Crystal & Space group & Functional & Result & expt. \\
\hline
MgZn$_{2}$Hg$_{3}$S$_{5}$Se & Cm & r²SCAN & electron effective mass m* 0.11 m_0 & - \\
TiGe & Pnma & r²SCAN & volumetric mass density 6.275 g/cm^3; average nearest-neighbor distance ⟨d$_{NN}$⟩ 2.569 Å; cell parameter a 6.688 Å; cell length b 3.736 Å; c 5.105 Å; average Ge-site bond length (9 nearest neighbors) 2.657 Å & TiGe (orthorhombic, Pmm2): density = 5.86 g/cm³ \\